r2SCAN+rVV10 predicts that CdGa6Te10 (C2) has a density of 5.60 g/cm³, an energy above competing phases of 5 meV/atom and a cohesive energy of 3.02 eV/atom.
r2SCAN gives Fe₂Co₂Al (R3̄m, rhombohedral) a density of 7.45 g/cm³, an energy above competing phases of 16 meV/atom, a cohesive energy of 4.77 eV/atom and a states at Fermi level of 0.34 per eV per atom.
r2SCAN predicts that Cu₃VSe₄ (copper vanadium selenide) (I4̄2m, tetragonal) has a density of 5.58 g/cm³, an energy above competing phases of 148 meV/atom and a cohesive energy of 3.74 eV/atom.
r2SCAN0 predicts that Ca₁₆Zr₁₅MoO₄₈ (P1̄, triclinic) has a density of 4.71 g/cm³ and an energy above competing phases of 1 meV/atom.